First-principles data

With PBEsol, we obtain for alpha′-Ag₃In an electronic density of states near the Fermi level (within about 0.4 eV) of 0.302 states/eV per atom.

With HSE12s, we obtain for monoclinic BaMgPdZn (Cm) an electronic density of states near the Fermi level (within about 0.4 eV) of 0.490 states/eV per atom.

With r²SCAN+rVV10, we obtain for Zr2HfNbSe8 (C2/m) an electronic density of states near the Fermi level (within about 0.4 eV) of 0.337 states/eV per atom.

Calculations on trigonal HfZr₄TaN₆ (P3m1) with r²SCAN+SOC yield an electronic density of states near the Fermi level (within about 0.4 eV) of 0.279 states/eV per atom.

Calculations on cubic AgS₂ (Pa3̄) with LDA yield an electronic density of states near the Fermi level (within about 0.4 eV) of 0.446 states/eV per atom.

With rMS-RPBEl, we obtain for tetragonal TaAu (P4/nmm) (2/2 superlattice) an electronic density of states near the Fermi level (within about 0.4 eV) of 0.802 states/eV per atom.

With PBEsol, we obtain for tetragonal Hf₃TiMo₂Pt₂ (I4mm) an electronic density of states near the Fermi level (within about 0.4 eV) of 0.659 states/eV per atom, a G_Hill of 64.97 GPa, a Hill Young's modulus E_H of 174.9 GPa, an ω_max(Γ) of the simulation cell of 258.1 cm-1, a Hf₂MoPt–Ti₂MoPt mixing energy (P4/mmm endmembers as reference) of 15.90 meV per atom and a Hill-averaged Poisson ratio of 0.346.

Calculations on hexagonal Ag₃Au (P6₃/mmc) with PBEsol yield an electronic density of states near the Fermi level (within about 0.4 eV) of 0.287 states/eV per atom, an ω_max(Γ) of the simulation cell of 171.3 cm-1 and a mixing energy relative to Au and Ag in the P63/mmc structure of -42.83 meV per atom.

With r²SCAN+SOC, we obtain for monoclinic Hf₂ZrTi₃N₆ (C2/m) (uniaxially strained by -0.8% along [100]) an electronic density of states near the Fermi level (within about 0.4 eV) of 0.384 states/eV per atom, a strain energy of 0.853 meV per atom and a uniaxial tensile stress (negative in compression) of -3.218 GPa.

With LDA, we obtain for orthorhombic NiSi₂ (Cmce) an electronic density of states near the Fermi level (within about 0.4 eV) of 0.309 states/eV per atom.

Calculations on trigonal In₃N₂P (P3m1) (uniaxial strain ∥ [112̄0]: +3%, transverse dimensions constant) with r²SCAN+D4 yield an electronic density of states near the Fermi level (within about 0.4 eV) of 0.064 states/eV per atom, a strain energy of 7.860 meV per atom and a uniaxial tensile stress (negative in compression) of 4.504 GPa.

With r2SCAN, we obtain for rhombohedral La₂RuAlO₆ (R3̄) an electronic density of states near the Fermi level (within about 0.4 eV) of 0.322 states/eV per atom, a spin polarisation of the electronic states near the Fermi level of -90.13 % and a maximum site-projected spin moment of 0.647 μB.

Calculations on monoclinic HfZr₃Pb₈ (Cm) with vdW-DF-cx yield an electronic density of states near the Fermi level (within about 0.4 eV) of 0.443 states/eV per atom.

Calculations on hexagonal Sr₂Ag₆Al₃Ga (P6̄m2) with r2SCAN (remark: doubtful) yield an electronic density of states near the Fermi level (within about 0.4 eV) of 0.408 states/eV per atom.

Calculations on tetragonal CoNiP (P4/nmm) with vdW-DF2 (remark: doubtful: the average over energy may be far from the value at the Fermi level itself, and can even change the other way) yield an electronic density of states near the Fermi level (within about 0.4 eV) of 0.476 states/eV per atom.

With LDA, we obtain for Ti6Ni4InGa (I4/mmm) an electronic density of states near the Fermi level (within about 0.4 eV) of 1.126 states/eV per atom.

Calculations on RhCu4 (I4/m) with HSE12s yield an electronic density of states near the Fermi level (within about 0.4 eV) of 0.269 states/eV per atom.

With r²SCAN+D3(BJ), we obtain for monoclinic Mg₃Pd₆Ag₂Au (C2/m) an electronic density of states near the Fermi level (within about 0.4 eV) of 0.327 states/eV per atom and a MgPd₂Ag–MgPd₂Au mixing energy (P4/mmm endmembers as reference) of -0.909 meV per atom.

With HSE06, we obtain for HfSi2GeSe8 (Cmm2) an electronic density of states near the Fermi level (within about 0.4 eV) of 0.235 states/eV per atom.

Calculations on orthorhombic Sc₃Pd (Immm) with r²SCAN+rVV10 yield an electronic density of states near the Fermi level (within about 0.4 eV) of 0.953 states/eV per atom.

Calculations on monoclinic YSc₃Al₄Pb₄ (Cm) (fixed YSc₃Al₄Ge₄ cell) with rev-vdW-DF2 yield an electronic density of states near the Fermi level (within about 0.4 eV) of 0.339 states/eV per atom.

With r²SCAN+D3(BJ), we obtain for trigonal W₂Ti₂S₇Se (P3m1) (biaxial ε_∥ = +3%, (0001) plane) an electronic density of states near the Fermi level (within about 0.4 eV) of 0.306 states/eV per atom, a strain energy of 25.84 meV per atom and a mean biaxial stress (tension positive) of 6.958 GPa.

Calculations on tetragonal Y₄Ti₄Ga₃Ge (I4mm) (fixed Y₄Ti₄Si₃Ge cell) with LDA yield an electronic density of states near the Fermi level (within about 0.4 eV) of 1.270 states/eV per atom.

With PBEsol, we obtain for hexagonal NbS (P6̄m2) an electronic density of states near the Fermi level (within about 0.4 eV) of 0.577 states/eV per atom, a G_Hill of 108.3 GPa, a Hill Young's modulus E_H of 274.9 GPa, a C11 of 303.4 GPa, a C12 of 121.3 GPa and a C13 of 140.7 GPa.